First-principles data

At the r²SCAN+rVV10 with PBEsol's Born charges and ε∞ level, a perovskite superlattice with BaTiO3 and BaZrO3 layered parallel to the (001) plane (1 and 1 cation planes in turn, stress-free, space group Amm2, pseudocubic axes a ≤ b, single domain at 0 K and fixed strain) (remark: this method missed its lab check; the cell is polar, so this may be a frozen ferroelectric's response) shows a finite-field dielectric constant along the stacking direction between ±1 MV/cm of 53.4, an out-of-plane polarisation induced by a field of 1 MV/cm of 4.64 μC cm⁻² and a stored energy density at an out-of-plane field of 1 MV/cm of 2.30 J/cm³.